DFT results

Within r²SCAN ΔSCF on HSE06 geometries, a Si atom (bonded to 1 H at 1.48 Å, 1 O at 1.62 Å and 2 Si at 2.30 to 2.31 Å; bonded to the added H; 2.3 Å into the Si from the interface) at a regular Si-Si bond with added H (charge 0; spin moment 1 μB; 1.8 Å into the Si from the interface) in a stack of SiO2 on Si(001) (model 2) (remark: atoms' shifts narrowly missed their lab check; one small model of the interface; the mean of any spin-split line; atoms move off their sites; the passivant doesn't stay bonded at the defect; the named bond stays whole, and another breaks; the frozen core made Si's shifts 12% too large in test molecules) is found to have a core-level Si 2p binding-energy shift (relative to the mean line inside the Si without the defect) of 0.72 eV.